VASP (PBEsol with hybrid band edges) run on 4H-SiC crystal grown at 2100 °C (anion share 0.8) with Al incorporated at 10^20.2 cm⁻³ (remark: in holes, at the solubility limit) finished: log10 of the doping limit in cm⁻³ = 17.71